First-principles data

When GeBi2Sb2Te7 [P3m1] is calculated with rVV10, the calculated minimum direct energy gap is 0.261 eV.